Formula & Space group & Theory & Remark & ω$_{max}$(Γ) [cm⁻¹] \\
\hline
MgSnAs$_2$ & R3m, rhombohedral & PET-OMat-S (machine-learned potential) & without LO-TO splitting & 304 \\
CrNi3 & P-6m2 & PBEsol & without LO-TO splitting & 326 \\
Fe$_2$PtPd & Pmmm, orthorhombic & EAM (force field) & without LO-TO splitting & 244 \\
CuSn4 & Ccce & WC & without LO-TO splitting & 168 \\